With DFT-PBEsol, we obtain for a lone Mn atom adsorbed on Rh(111) with both in-plane lattice constants expanded by 1.5% a shortest distance to an Rh atom at the most stable adsorption site of 2.44 Å, a height above the topmost atom of the clean surface at the most stable adsorption site of 1.83 Å, a Bader charge in the ground-state adsorption site of 0.62 e, an adatom local spin magnetic moment, magnitude, by Hirshfeld analysis at the energetically most favorable site of 4.14 μB and an energy of the hcp hollow relative to the fcc hollow of -0.074 eV.